According to r2SCAN+rVV10, TaWS2Se2 (P3m1) (ε_biax = -0.75% in the (0001) plane) has a V/N of 19.9 A^3/atom.
According to PBEsol, Au3Bi2 (P-3m1) has a V/N of 24.5 A^3/atom.
According to PBEsol, GaInO3 (R-3) has an E_f of -1.79 eV per atom.
At the PBE level, TiCo2Ga (P4/mmm) (lattice fixed to that of TiCo2Al) shows a D(E) averaged from about 0.2 eV below to about 0.2 eV above E_F of 0.549 states/eV per atom, an avg. Fermi velocity v_F of 2.936 10⁵ m/s, a spin polarisation near the Fermi level of 31.44 % and a maximum spin magnetic moment on a single atom of 0.471 μB.